DFT results

crystal & case & functional & remark & Fermi level above the conduction band edge (undoped host with as many electrons in jellium) [eV] \\
\hline
GaSb (F-43m) at a substitutional Ge doping level of 5.5×10²⁰ cm⁻³ (Ga-site dopant fraction x = 3.12%) & regular array of uncharged dopant atoms, r2SCAN+rVV10-optimized cell of the undoped host, spin-orbit effects omitted & TASK on r²SCAN geometries & not checked against measurements; the sampled k-points may miss some valleys & 0.540 \\
cubic BN (F-43m) doped with Ge on 3.12% of the B sites (2.7×10²¹ cm⁻³) & periodic neutral impurities, r2SCAN lattice of the undoped host, spin-orbit coupling neglected & HSE06 on r²SCAN geometries & not checked against measurements & 0.790 \\